DFT results

According to r2SCAN, tellurium dioxide (Fdd2, no. 43) (+1% equibiaxial strain in (001)) has a strain-induced change in total energy of 1.125 meV per atom and a ⟨σ∥⟩ (tension positive) of 1.131 GPa.
At the optB88-vdW level, In₂SeS (P2/m, no. 10) shows an electron effective mass m* of 0.10 m_e.
According to r2SCAN, SnGeSi4 (I-4m2) has an average volume per atom of 22.7 Å³/atom.
According to r2SCAN, RbKLi₂Se₂ (P4mm, no. 99) (+1.5% equibiaxial strain in (110)) (remark: without LO-TO splitting) has a highest Γ-point phonon frequency of 360 cm⁻¹.
According to PBEsol, Ba₂SbCl (R3̄m, no. 166) (remark: doubtful) has an εs of 19.1.
At the PBEsol level, Rb₂HgTe (Fm3̄m, no. 225) shows a reciprocal of the direction-averaged inverse hole effective mass of 0.619 m_e, a polycrystalline shear modulus in the Voigt-Reuss-Hill approximation of 9.02 GPa, a Young's modulus (Voigt–Reuss–Hill average) of 22.68 GPa, a C11 of 22.96 GPa and a C12 of 11.81 GPa.
According to WC, Hf3VN (Pm-3m) (on the lattice of Hf3TiN) has a total magnetic moment per atom of 0.00 Bohr magnetons per atom.
According to PBEsol, In2Ga3Sb2As3 (Imm2) has a polycrystalline shear modulus in the Voigt-Reuss-Hill approximation of 29.10 GPa, a Young's modulus (Voigt–Reuss–Hill average) of 74.27 GPa, a Poisson's ratio (Hill) of 0.276, a Vickers hardness (empirical model) of 4.394 GPa, a longitudinal sound speed in the polycrystalline material of 4.119 km s⁻¹ and an isotropic aggregate VS of 2.290 km s⁻¹.
According to r2SCAN, Sr₃AsBr₃ (Pm3̄m, no. 221) has an average volume per atom of 34.9 Å³/atom.
At the HSE06 level, silver hexafluorotantalate (R3̄m, no. 166) shows a computed smallest direct gap of 5.837 eV.
According to r2SCAN, Cu₄TiTe₄ (I4̄2m, no. 121) (at 2 gigapascals) has a lowest optical phonon frequency at Γ (imaginary shown as negative) of 62.42 cm⁻¹, an average electronic part of the relative permittivity of 12.23 and a long-wavelength refractive index n∞ averaged over polarisation directions of 3.497.
At the r2SCAN level, zincblende aluminium phosphide (under +1.5% shear between [110] and [001]) shows a strain-induced change in total energy of 0.964 meV per atom and a τ of 1.003 GPa.